BaCaLa2In4 (R-3m) | r2SCAN meta-GGA | ΔH_f: -0.55 eV per atom
FePtSb6 (C2/m, monoclinic) | r2SCAN+rVV10 | ratio of bulk modulus to shear modulus: 1.54 | longitudinal sound velocity: 4.68 km s⁻¹ | transverse acoustic velocity: 2.76 km s⁻¹ | mean sound speed: 3.06 km s⁻¹ | Debye temperature: 315 K | minimum lattice thermal conductivity: 0.68 W/(m·K)
AgIrO3 (P-1, triclinic) | HSE06 hybrid DFT | largest unsigned sphere-projected magnetic moment among iridium sites: 0.74 μB | largest unsigned sphere-projected magnetic moment among oxygen sites: 0.31 μB
La2YRh9 (R-3m) | r2SCAN meta-GGA | nearest-neighbour Rh–Rh distance: 2.60 Å | minimum Y–Rh interatomic distance: 3.04 Å | minimum La–Rh interatomic distance: 3.06 Å
BiMnCr2O8 (Cmmm, orthorhombic) | r2SCAN+U | bulk modulus K: 210 GPa
YScAuZn (F-43m) | r2SCAN meta-GGA | L* value: 68 | a*: 6 | color parameter b*: 6 | metric chroma C*_ab: 8
Cs2La2HfSe6 (C2/m) | r2SCAN+rVV10 shifted to the HSE06 gap | refractive index at 589 nm normal to the ab plane: 2.32 | RI at 589 nm (along a): 2.55 | refractive index n_b at 589 nm: 2.56
Ag3UBr2Cl6 (C2/m, monoclinic) | r2SCAN+U | formation energy relative to the convex hull: 34 meV/atom | calculated density: 4.49 g/cm^3
Ge2Nb2O7 (P21, monoclinic) | HSE06 hybrid DFT | theoretical band gap: 2.70 eV
SrLa2RhO6 (P21/c, monoclinic) | r2SCAN meta-GGA | electron effective mass: 19.00 m₀
RhPSe (Pmn21, orthorhombic) | r2SCAN meta-GGA | ⟨V_Bader⟩(Rh): 15.4 Å^3 | ⟨V_Bader⟩(P): 15.8 Å^3 | ⟨V_Bader⟩(Se): 19.7 Å^3
WRh3Ga2 (P4/mmm) | r2SCAN meta-GGA | bulk modulus K: 245 GPa
SrAg6Sb2 (P4/mmm, tetragonal) | r2SCAN meta-GGA | interband ε_2 at 3 eV: 11 | interband ε_2 at 5 eV: 4.6
La6PTe3S2 (C2/m) | r2SCAN+rVV10 (remark: metallic, and in good metals electrons carry most of the heat) | ratio of bulk modulus to shear modulus: 1.84 | longitudinal sound velocity: 4.44 km s⁻¹ | transverse acoustic velocity: 2.49 km s⁻¹ | mean sound speed: 2.77 km s⁻¹ | Debye temperature: 267 K | minimum lattice thermal conductivity: 0.55 W/(m·K)
Sn2MoO6 (P42/mnm, tetragonal) | r2SCAN+U | electric field gradient V_zz at Sn: 6.58 ×10²¹ V/m² | Sn-site field-gradient asymmetry parameter: 0.08 | electric field gradient V_zz at Mo: -18.4 ×10²¹ V/m² | Mo-site field-gradient asymmetry parameter: 0.71 | Mo quadrupolar coupling magnitude: 9.77 MHz | highest Mo NQR frequency: 2.71 MHz
simmonsite (Na2LiAlF6) | r2SCAN meta-GGA | electric field gradient V_zz at Na: -0.55 ×10²¹ V/m² | Na-site field-gradient asymmetry parameter: 0.41 | Na quadrupolar coupling magnitude: 1.38 MHz | highest Na NQR frequency: 0.710 MHz | electric field gradient V_zz at Li: -0.017 ×10²¹ V/m² | Li-site field-gradient asymmetry parameter: 0.96